{"formula": "amorphous HfO₂ with 6.7 OH per 100 Å² of surface", "case": "reaction O-H* + HfCp(OMe)3 → O-Hf(OMe)3* + CpH (HfCp(OMe)3 = (cyclopentadienyl)trimethoxohafnium) at a full inhibitor layer of bis(dimethylamino)dimethylsilane (bound by SiMe2(NMe2)2 + H* → SiC4H12N* + C2H7N; 1.7 per nm²), less one molecule per cell,, 1.19 nm² supercell, gas pressure 10 Pa", "xc": "transition-state theory on ωB97M-V//r2SCAN+rVV10", "remark": "not checked against measurements; a higher saddle may lie on the way; one patch of a glass that a learned potential made; with estimated vibrations", "log10 of the forward rate constant from the adsorbed state (s⁻¹) at 250 °C": -1.7}
{"formula": "gaseous CrO⁻", "case": "sextet, anion of: chromium monoxide", "xc": "ωB97X-D3(BJ)", "remark": "a ground state's spin is unsure", "Hirshfeld charge q(Cr) [e]": -0.32, "Hirshfeld charge q(O) [e]": -0.68, "Hirshfeld Nα − Nβ for the Cr atom": 5.05, "Hirshfeld Nα − Nβ for the O atom": -0.05}
{"formula": "bare Ta(110)", "case": "ordered monolayer of the carboxylic acid C5H10O2 (R-COOH → RCOO* + ½ H2, R = butyl), 5.21 molecules per nm², 2 per cell", "xc": "BEEF-vdW on rev-vdW-DF2 geometries", "remark": "this kind of calculation missed its lab check; such changes were mostly too negative; a carboxylate has bent over, and binds through its carbon too", "Φ_coated − Φ_uncoated [eV]": -2.14}
{"formula": "a Se vacancy near the interface of amorphous HfO2 on monolayer WSe2", "case": "1.6 Å into the monolayer WSe2 from interface 2, at a site bonded to 3 W", "xc": "HSE06+D3(BJ)", "remark": "one site in one model", "total spin moment in charge state 0 [μB]": 0.00, "R_min(W-W) across the vacancy (charge 0) [Å]": 3.05}
{"formula": "HfO₂ on Al₂O₃ (both amorphous)", "case": "O atom (bonded to 3 Hf at 2.05 to 2.14 Å; 3.8 Å from the defect's centre; 4.1 Å into the amorphous HfO2 from the interface) at interstitial H (charge -1; 4.2 Å into the amorphous HfO2 from the interface) in a stack", "xc": "HSE06 ΔSCF", "remark": "atoms' shifts narrowly missed their lab check; one small model of the interface; includes a wider rearrangement of the stack", "O 1s core-level shift relative to the same atom in the defect-free structure [eV]": -0.01}
{"formula": "Pd adatom on a free-standing InSe monolayer containing a single top-layer Se vacancy", "xc": "rev-vdW-DF2 on r2SCAN+rVV10 geometries", "remark": "the same calculation in r2SCAN+rVV10 missed its lab check", "depth of the deepest binding site below the free-atom energy (positive if bound) [eV]": 4.72, "energy at the penetration transition state, referenced to the free atom [eV]": -2.65}
{"formula": "freestanding (001)-oriented monoclinic Hf₀.₅Zr₀.₅O₂ (P21/c) thin film with a thickness of 6 cation layers", "case": "alternating Hf and Zr planes, 2 O adsorbed as peroxide on each surface per 27 Å² cell", "xc": "HSE06 on r2SCAN+rVV10 geometries", "remark": "not checked against measurements; the k-mesh can miss a band edge", "electron affinity Eea of the termination with the higher vacuum energy, using the bulk conduction band edge [eV]": 4.25, "EA (bulk band edge, lower-vacuum-level surface) [eV]": 4.22}
{"formula": "amorphous InGaZnO₄ with 6.9 OH per 100 Å² of surface", "case": "MoO2Cl2 adsorbed on a full inhibitor layer of butanethiol (bound by BuSH + OH* → C4H9S* + H2O; 5.2 per nm²), less one molecule per cell,, 1.16 nm² supercell, gas pressure 10 Pa", "xc": "transition-state theory on optB88-vdW//r2SCAN+rVV10", "remark": "not checked against measurements; one patch of a glass that a learned potential made; the slab has a lower form; with estimated vibrations", "log10 of the equilibrium fractional coverage by the intact molecule at 400 °C, ignoring reactions": -9.0}